First-principles data

According to DD-r2SCANH with spin-orbit coupling, Hf₃O₇Sn (P2₁/c) has a computed band-gap energy of 3.69 eV.

At the HSE06 level, ordered Mg₀.₂Zn₀.₈Se (Imm2) shows a computed band-gap energy of 2.31 eV.

According to HSE06, ordered RbIn₀.₅Ga₀.₅Te₂ (I4̄2m) has a computed band-gap energy of 1.68 eV.

At the G0W0 with spin-orbit coupling level, SrCa2Sn2O7 (Cmc21) shows a computed band-gap energy of 4.87 eV.

According to r2SCAN, Mo₆Ni₁₆Si₇ (Fm3̄m) has a computed band-gap energy of 0.00 eV.

According to r2SCAN, NaYIr4Si4 (P4/mmm) has a computed band-gap energy of 0.00 eV.

At the r2SCAN level, AsGeIr (Pmn2₁) shows a computed band-gap energy of 0.06 eV.

At the HSE06 level, C40 titanium disilicide shows a computed band-gap energy of 0.00 eV. When TiSi2 (face-centred orthorhombic, Fddd) is measured, the band gap is 0 eV (a metal, no gap).

At the DD-r2SCANH with spin-orbit coupling level, F₄S₃Zn₅ (P4̄m2) shows a computed band-gap energy of 5.22 eV.

According to HSE06, CaO₆Sr₃Zr (R3̄c) has a computed band-gap energy of 5.29 eV.

At the HSE06 level, Ni2GaO2(BO3) (Pbam) shows a computed band-gap energy of 4.68 eV.

According to HSE06, VO2F (P21/c) has a computed band-gap energy of 3.27 eV.